Calculated properties

| formula | space group | system | theory | remark | result | experiment |
|---|---|---|---|---|---|---|
| BiRuTi2O6 | R3, rhombohedral | - | DFT-PBE | - | density of states within about 0.2 eV of the Fermi level 0.362 states/eV per atom | - |
| cubic LaTiO3 | Pm-3m, cubic | at 4 GPa | DFT-PBEsol | - | density of states within about 0.2 eV of the Fermi level 0.383 states/eV per atom | - |
| ordered Sn0.125Ge0.875 | Amm2, orthorhombic | under uniaxial strain of +2% in the [100] direction | optB88-vdW | - | density of states within about 0.2 eV of the Fermi level 0.058 states/eV per atom; energy relative to the unstrained cell 2.424 meV/atom; uniaxial stress, positive in tension 1.554 GPa | - |
| CoNiSi2 | Pmn21, orthorhombic | under biaxial strain of +2% in the (001) plane, other dimensions fixed | DFT (LDA) | - | density of states within about 0.2 eV of the Fermi level 0.343 states/eV per atom; energy relative to the unstrained cell 13.35 meV/atom; mean in-plane stress, positive in tension 8.901 GPa | - |
| Ga2BSb3 | P3m1, trigonal | at 1.5 GPa | r2SCAN+D4 | - | density of states within about 0.2 eV of the Fermi level 0.027 states/eV per atom | - |
| L12 Pd3Fe | Pm-3m | -1.2% biaxial strain in the (001) plane | DFT-PBEsol | - | density of states within about 0.2 eV of the Fermi level 0.944 states/eV per atom; mean Fermi velocity 2.941 10⁵ m/s; spin polarisation near the Fermi level -48.24 %; largest spin moment on one atom 3.237 μB; energy relative to the unstrained cell 2.978 meV/atom; mean in-plane stress, positive in tension -2.820 GPa | unstrained Pd3Fe (Cu3Au type, Pm-3m): ordered moment 2.73 μB (for Fe, 300 K, neutron diffraction and magnetization) |
| W6PdZn | P4/mmm | -2.4% uniaxial strain along [110], other dimensions held | DFT-PBE | - | density of states within about 0.2 eV of the Fermi level 0.594 states/eV per atom; energy relative to the unstrained cell 12.97 meV/atom; uniaxial stress, positive in tension -11.20 GPa | - |
| Hf2CN | Pmmn | - | optB88-vdW | - | density of states within about 0.2 eV of the Fermi level 0.194 states/eV per atom | - |
| La2WS6 | R-3 | at 1.5 GPa | PW91 | doubtful | density of states within about 0.2 eV of the Fermi level 0.162 states/eV per atom | - |
| NbHfGa6 | C2/m, monoclinic | - | DFT-PBEsol | - | density of states within about 0.2 eV of the Fermi level 0.222 states/eV per atom | - |
| B2 ZrRu | - | at 5 GPa | MS2 | - | density of states within about 0.2 eV of the Fermi level 0.272 states/eV per atom; mean Fermi velocity 7.265 10⁵ m/s | - |
| LiLaGeP2 | Pmmm, orthorhombic | - | WC | - | density of states within about 0.2 eV of the Fermi level 0.300 states/eV per atom | - |
| AgAu2Sn | F-43m, cubic | - | DFT-r2SCAN | - | density of states within about 0.2 eV of the Fermi level 0.264 states/eV per atom; mean Fermi velocity 9.894 10⁵ m/s | - |
| ZrSi | Fm-3m, cubic | - | DFT (LDA) | - | density of states within about 0.2 eV of the Fermi level 0.244 states/eV per atom; mean Fermi velocity 4.581 10⁵ m/s; shear modulus (Hill average) 51.06 GPa; Young's modulus (Hill average) 135.1 GPa; elastic constant C11 306.8 GPa; elastic constant C12 37.06 GPa | - |
| CaSnS3 | P4mm, tetragonal | in the unit cell of CaTiS3 | DFT-PBE | - | density of states within about 0.2 eV of the Fermi level 0.141 states/eV per atom | - |
| delta′-NbN | P63/mmc, hexagonal | at 10 GPa | DFT-r2SCAN | - | density of states within about 0.2 eV of the Fermi level 0.176 states/eV per atom; mean Fermi velocity 4.590 10⁵ m/s | - |